| Formula | System | Theory | Remark | Migration energy of the W–vacancy pair on Ru sites along [21̄1̄0] [eV] | Migration energy of the W–vacancy pair on Ru sites along [011̄0] [eV] |
|---|---|---|---|---|---|
| W diffusion along the coincidence interface of Ru(0001) with N-terminated wurtzite AlN(000-1) | coincidence-site match of 4:3 surface cells, θ = 30°, AlN strain 0.5%, 0.5% | RPBE | the same calculation in r2SCAN missed its lab check; an idealized interface | 2.04 | 2.04 |